Simulation summary

Compound	Case	Functional	Remark	⁷¹Ga quadrupolar coupling constant C_Q [MHz]
amorphous Ga2O3	Ga atom (bonded to 5 O at 1.83 to 2.29 Å), defect-free, quenched sample 7	LAK on r²SCAN geometries	such values missed their lab check; a learned potential made the glass	18.5